formula	symmetry	method	remark	highest phonon wavenumber at q = 0 (without LO–TO splitting) [cm-1]
La2ZnO4	Cmce	SevenNet-l3i5 (machine-learned potential)	without LO-TO splitting	598
rhombohedral Be2Zn3Se2Te3	R3m	DFT-PBE	without LO-TO splitting	521
monoclinic Sn2Pb3Si3	Cm	PET-OMat-S (machine-learned potential)	without LO-TO splitting	378
tetragonal LaYSc2O6	I-42m	MACE-MPA-0 (machine-learned potential)	without LO-TO splitting	746